Computed values

Within RPBE//r²SCAN+rVV10, the ligand transfer O* + BBr3 → O-BBr2* + Br*, which hands Br to a top Mg atom (originally bonded to 5 O) on clean MgO(100) (cell area 1.41 nm²) (remark: not checked against measurements; the ligand ends on another atom) is found to have an energy of reaction, separated reactants to product of -0.63 eV.
An O atom (neighbours In at 2.08 Å (which has 5 O), In at 2.12 Å (5 O), In at 2.12 Å (5 O); 2.68 Å from the defect) at an O vacancy (charge +2; the missing O was bonded to 3 In; nearest metals In at 2.4 Å, In at 2.6 Å, In at 2.8 Å, In at 2.8 Å and Ga at 2.9 Å) in amorphous InGaO_x (In/Ga = 3/1) was studied in HSE06 on r²SCAN geometries (remark: such values missed their lab check; a learned potential made the glass), where its ¹⁷O quadrupolar coupling constant C_Q equals 6.37 MHz and its EFG asymmetry parameter η equals 0.07.